Computed values

When a surface Zr atom (bonded to 6 O, and to N of the adsorbate; 1.6 Å below the adsorbate-free surface's top heavy atom) beside intact adsorbed imidazole on hydroxylated monoclinic ZrO₂(1̄11) surface (4.5 bridging OH/nm²) (surface concentration Γ = 0.75 nm⁻²) is calculated with r2SCAN ΔSCF on r2SCAN+rVV10 geometries (remark: its lab check passed, but had no case like this; less sure for a transition metal in a compound), the Zr 3d5/2 relative binding energy (substrate line set to zero) is -0.27 eV, the initial-state contribution to the Zr 3d5/2 core-level shift relative to the substrate peak is -0.37 eV and the screening component of the substrate-referenced zirconium 3d5/2 binding-energy shift is 0.10 eV.